Computed values

We ran rev-vdW-DF2 on the bond-breaking step Mo(CH2CHCHCH2)3* → Mo(CH2CHCHCH2)2(CH2CHCHCH)* + hydrogen adatom on molybdenum (110) with a preadsorbed CH2CHCHCH2 density of 1.7 nm⁻² (A = 1.75 nm²) (remark: this method missed its lab check on clean surfaces' barriers; any barrier to entering the layer is left out) and found that its ETS relative to the gas-phase reactant is -3.65 eV.

When the reaction Ru(PhEt)(chd)* → Ru(PhEt)* + chd* on Ru(0001) precovered with 7.5 O per nm² (1.59 nm² cell, PhEt: ethylbenzene, chd: 1,3-cyclohexadiene) is calculated with optB88-vdW//rev-vdW-DF2 (remark: the same calculation in rev-vdW-DF2 missed its lab check on clean surfaces' barriers; the path may rise further; any barrier to entering the layer is left out; only an estimate, as no saddle converged), the ETS relative to the gas-phase reactant is -0.42 eV.

We ran RPBE//rev-vdW-DF2 on the reaction CH3CH2OH* → CH2CH2OH* + H* on Ir(111) precovered with 1.9 (EtCp) per nm² (1.61 nm² cell) (remark: any barrier to entering the layer is left out) and found that its ETS relative to the gas-phase reactant is 1.30 eV.

When the reaction Rh(hfac)(CO)2* → Rh(hfac)(CO)* + CO* on Rh(211) precovered with 5.6 Al per nm² (1.78 nm² cell, hfac: hexafluoroacetylacetonate) is calculated with rev-vdW-DF2 (remark: this method missed its lab check on clean surfaces' barriers), the ETS relative to the gas-phase reactant is -5.22 eV.